At the r2SCAN + SOC level, p-type carriers in TNSe (Ta2NiSe5) (space group Cmcm, no. 63) (remark: The undoped crystal's own electrons and holes change the coefficient by 10 μV/K or more up to 10²⁰ per cm³ at 300 K, up to 10²¹ at 600 K and up to 10²¹ at 900 K, and the second set's often at heavier doping and lower temperature too. Those values, of which some even have their sign reversed, hang on the overlap, and on giving electrons and holes the same relaxation time. r2SCAN can close a real gap. HSE06 gives these bands no gap) shows a Seebeck coefficient at 900 K (doping 1e+18 per cm³) of -27 μV/K, a Seebeck coefficient at 900 K (doping 1e+19 per cm³) of -26 μV/K, a Seebeck coefficient at 900 K (doping 1e+20 per cm³) of -20 μV/K and a Seebeck coefficient at 900 K (doping 1e+21 per cm³) of 19 μV/K.

According to r2SCAN + SOC, conduction electrons in MgGeSe2 (space group P-3m1, no. 164) has a Seebeck coefficient at 900 K (doping 1e+18 per cm³) of -618 μV/K, a Seebeck coefficient at 900 K (doping 1e+19 per cm³) of -430 μV/K, a Seebeck coefficient at 900 K (doping 1e+20 per cm³) of -263 μV/K and a Seebeck coefficient at 900 K (doping 1e+21 per cm³) of -133 μV/K.

At the HSE06 + SOC level, p-type carriers in Ag2AlBSe4 (space group I-4, no. 82) shows a Seebeck coefficient at 900 K (doping 1e+18 per cm³) of 777 μV/K, a Seebeck coefficient at 900 K (doping 1e+19 per cm³) of 578 μV/K, a Seebeck coefficient at 900 K (doping 1e+20 per cm³) of 381 μV/K and a Seebeck coefficient at 900 K (doping 1e+21 per cm³) of 187 μV/K.

According to HSE06 + SOC, conduction electrons in ZrCu2P2 (space group P-3m1, no. 164) has a Seebeck coefficient at 900 K (doping 1e+18 per cm³) of -4 μV/K, a Seebeck coefficient at 900 K (doping 1e+19 per cm³) of -4 μV/K, a Seebeck coefficient at 900 K (doping 1e+20 per cm³) of -5 μV/K and a Seebeck coefficient at 900 K (doping 1e+21 per cm³) of -14 μV/K.

At the HSE06 + SOC level, holes in CuMg2AlSe4 (space group I-42m) shows a Seebeck coefficient at 900 K (doping 1e+18 per cm³) of 797 μV/K, a Seebeck coefficient at 900 K (doping 1e+19 per cm³) of 599 μV/K, a Seebeck coefficient at 900 K (doping 1e+20 per cm³) of 402 μV/K and a Seebeck coefficient at 900 K (doping 1e+21 per cm³) of 218 μV/K.

At the HSE06 + SOC level, electrons in C6H3Li2N3O7 (space group P21) shows a Seebeck coefficient at 900 K (doping 1e+18 per cm³) of -774 μV/K, a Seebeck coefficient at 900 K (doping 1e+19 per cm³) of -576 μV/K, a Seebeck coefficient at 900 K (doping 1e+20 per cm³) of -378 μV/K and a Seebeck coefficient at 900 K (doping 1e+21 per cm³) of -179 μV/K.

At the HSE06 + SOC level, conduction electrons in zinc gallium oxide (ZnGa2O4) (space group Imma, no. 74) shows a Seebeck coefficient at 900 K (doping 1e+18 per cm³) of -466 μV/K, a Seebeck coefficient at 900 K (doping 1e+19 per cm³) of -272 μV/K and a Seebeck coefficient at 900 K (doping 1e+20 per cm³) of -106 μV/K.

According to HSE06 + SOC, conduction electrons in orthorhombic silver(I) nitrate has a Seebeck coefficient at 900 K (doping 1e+18 per cm³) of -709 μV/K, a Seebeck coefficient at 900 K (doping 1e+19 per cm³) of -511 μV/K, a Seebeck coefficient at 900 K (doping 1e+20 per cm³) of -316 μV/K and a Seebeck coefficient at 900 K (doping 1e+21 per cm³) of -142 μV/K.

At the r2SCAN + SOC level, holes in MgZn3S4 (space group I-42m) shows a Seebeck coefficient at 900 K (doping 1e+18 per cm³) of 763 μV/K, a Seebeck coefficient at 900 K (doping 1e+19 per cm³) of 565 μV/K, a Seebeck coefficient at 900 K (doping 1e+20 per cm³) of 368 μV/K and a Seebeck coefficient at 900 K (doping 1e+21 per cm³) of 181 μV/K.

At the HSE06 + SOC level, conduction electrons in Rb2AgTaS4 (space group Fddd, no. 70) shows a Seebeck coefficient at 900 K (doping 1e+18 per cm³) of -781 μV/K, a Seebeck coefficient at 900 K (doping 1e+19 per cm³) of -583 μV/K, a Seebeck coefficient at 900 K (doping 1e+20 per cm³) of -384 μV/K and a Seebeck coefficient at 900 K (doping 1e+21 per cm³) of -184 μV/K.

At the r2SCAN + SOC level, conduction electrons in Al2Ge2O7 (space group C2/c, no. 15) shows a Seebeck coefficient at 900 K (doping 1e+18 per cm³) of -521 μV/K, a Seebeck coefficient at 900 K (doping 1e+19 per cm³) of -325 μV/K and a Seebeck coefficient at 900 K (doping 1e+20 per cm³) of -146 μV/K.

According to r2SCAN + SOC, p-type carriers in Ba4YSbO8 (space group Cmmm, no. 65) (remark: The holes are so heavy that they may hop rather than move in bands, which the calculation assumes) has a Seebeck coefficient at 900 K (doping 1e+18 per cm³) of 813 μV/K, a Seebeck coefficient at 900 K (doping 1e+19 per cm³) of 614 μV/K, a Seebeck coefficient at 900 K (doping 1e+20 per cm³) of 416 μV/K and a Seebeck coefficient at 900 K (doping 1e+21 per cm³) of 223 μV/K.